DFT results

At the r²SCAN level, GaMoO₂ [No. 2] shows a mass density of 6.93 g/cm³, a cohesion energy of 5.13 eV atom⁻¹ and a N(E_F) of 0.075 per eV per atom.
According to r²SCAN, Zn₄SiN₄ [No. 82] has a mass density of 4.86 g/cm³, a decomposition energy (negative if stable) of 54 meV/atom and a cohesion energy of 3.69 eV atom⁻¹.
According to r²SCAN+rVV10, Sc3RhO6 [R3] has a mass density of 4.90 g/cm³, a decomposition energy (negative if stable) of 54 meV/atom and a cohesion energy of 6.66 eV atom⁻¹.
At the r²SCAN+rVV10 level, HfTi₂Se₄ [No. 58] shows a mass density of 6.89 g/cm³, a decomposition energy (negative if stable) of 97 meV/atom, a cohesion energy of 5.22 eV atom⁻¹ and a N(E_F) of 0.49 per eV per atom.